Calculated properties

With r2SCAN+rVV10, we obtain for H2 adsorbed on a full inhibitor layer of (diethylamino)trimethylsilane (bound by SiMe3(NEt2) + H* → SiC3H9* + C4H11N; 2.8 per nm²) on amorphous SiO2 surface bearing 4.1 OH groups per nm² (supercell area of 1.45 nm²) (remark: one patch of a glass that a learned potential made; the slab has a lower form) a Δμ_z of the cell on adsorption, with z along the outward normal and positive meaning positive end outward of 0.01 e Å, a ZPE correction to the adsorption energy of 0.01 eV and a harmonic ΔS of adsorption at 250 °C and 1 bar of -41 J/(mol K).